Calculated properties

scandium chloride (P6_3/m, hexagonal) was studied in PBEsol, where its crystallographic density Dx equals 2.306 g/cm³, its mean nearest-neighbor separation equals 2.496 angstrom, its lattice constant a equals 8.704 angstrom, its length of lattice vector c equals 3.321 angstrom and its average nearest-neighbor distance at the 9-coordinate Sc site equals 2.828 angstrom. Experiment gives ScCl3 (R-3) a density of 2.4 g/cm³ (298 K).

zinc-blende tantalum carbide (at 3 GPa) was studied in PBEsol, where its crystallographic density Dx equals 11.77 g/cm³, its mean nearest-neighbor separation equals 2.068 angstrom and its closest interatomic contact involving tantalum equals 2.068 angstrom. In the lab, TaC (cubic, Fm-3m) at ambient pressure shows a density of 14.5 g/cm³ (293 K).

Within PBE, KNaPdF4 (Fmm2, orthorhombic) is found to have a crystallographic density Dx of 3.468 g/cm³, a mean nearest-neighbor separation of 2.194 angstrom, a lattice constant a of 6.131 angstrom, a unit cell dimension b of 6.147 angstrom, a length of lattice vector c of 12.43 angstrom and an average nearest-neighbor distance at the 6-coordinate Pd site of 2.148 angstrom.

Ag3Bi2PSe6 (P-3m1, trigonal) was studied in r²SCAN, where its crystallographic density Dx equals 7.426 g/cm³, its mean nearest-neighbor separation equals 2.828 angstrom, its lattice constant a equals 4.044 angstrom, its length of lattice vector c equals 19.68 angstrom and its average nearest-neighbor distance at the 6-coordinate P site equals 2.713 angstrom.

Within PBEsol, lanthanum zirconate pyrochlore (-2.4% uniaxial strain along [001]) is found to have a crystallographic density Dx of 6.201 g/cm³, a mean nearest-neighbor separation of 2.153 angstrom, a shortest O–neighbor distance in the first coordination shell of 2.088 angstrom, a longest O–X distance (X = first-shell neighbor) of 2.318 angstrom and an average transverse strain of 0.716 %. Experiment gives unstrained La2Zr2O7 (pyrochlore, Fd-3m) a density of 6.07 g/cm³ (single crystal, X-ray density, X-ray diffraction).

Within PBEsol, ordered Mg0.5Zn0.5Sc2Se4 (F-43m, cubic) (-3% biaxial strain in the (001) plane) is found to have a crystallographic density Dx of 4.606 g/cm³, a mean nearest-neighbor separation of 2.527 angstrom, a shortest Zn–neighbor distance in the first coordination shell of 2.448 angstrom, a longest Zn–X distance (X = first-shell neighbor) of 2.448 angstrom and a (001) out-of-plane strain of 3.659 %.

Within PBEsol, FeNi7 (C2/m, monoclinic) is found to have a crystallographic density Dx of 9.238 g/cm³, a mean nearest-neighbor separation of 2.449 angstrom, a lattice constant a of 8.513 angstrom, a unit cell dimension b of 4.914 angstrom, a length of lattice vector c of 4.257 angstrom and a β angle of the conventional unit cell of 109.6 °.

Within PBEsol, InGaAlSb3 (Imm2) is found to have a crystallographic density Dx of 5.189 g/cm³, a mean nearest-neighbor separation of 2.692 angstrom, a lattice constant a of 4.430 angstrom, a unit cell dimension b of 4.437 angstrom, a length of lattice vector c of 18.78 angstrom and a closest interatomic contact involving gallium of 2.666 angstrom.

Ba3Si2 (P43212) was studied in PBEsol, where its crystallographic density Dx equals 4.795 g/cm³, its mean nearest-neighbor separation equals 2.986 angstrom, its lattice constant a equals 6.196 angstrom, its length of lattice vector c equals 16.89 angstrom and its average distance from the Si site to its first coordination shell equals 2.432 angstrom.

Fe4Co5Pd (Cmmm, orthorhombic) was studied in PBEsol, where its crystallographic density Dx equals 9.047 g/cm³, its mean nearest-neighbor separation equals 2.409 angstrom, its lattice constant a equals 2.823 angstrom, its unit cell dimension b equals 4.068 angstrom, its length of lattice vector c equals 19.96 angstrom and its average nearest-neighbor distance at the 14-coordinate Pd site equals 2.701 angstrom.

Within PBEsol, TaVS5 (Pm) is found to have a crystallographic density Dx of 4.653 g/cm³, a mean nearest-neighbor separation of 2.282 angstrom, a lattice constant a of 4.595 angstrom, a unit cell dimension b of 4.150 angstrom, a length of lattice vector c of 7.344 angstrom and a β angle of the conventional unit cell of 91.54 °.

ordered PbZr0.5Ti0.5O3 (P4/mmm, tetragonal) was studied in PBE, where its crystallographic density Dx equals 7.903 g/cm³, its mean nearest-neighbor separation equals 2.163 angstrom, its lattice constant a equals 4.101 angstrom, its length of lattice vector c equals 8.114 angstrom and its average nearest-neighbor distance at the 12-coordinate Pb site equals 2.890 angstrom.